Calculated properties

Within r2SCAN, Al2Pt3Nb in #123 is found to have a Nb 4d orbital occupancy per atom of 4.2, an occupied Nb 4d band center relative to the Fermi level of -2.56 eV, a Pt 5d orbital occupancy per atom of 9.0, an occupied Pt 5d band center relative to the Fermi level of -4.58 eV, an Al 3p orbital occupancy per atom of 2.2 and an occupied Al 3p band center relative to the Fermi level of -5.45 eV.
ordered Mg0.5Hg0.5Se0.5S0.5 in #160 was studied in r2SCAN+rVV10, where its energy offset between the first and second valence bands equals 0.00 eV.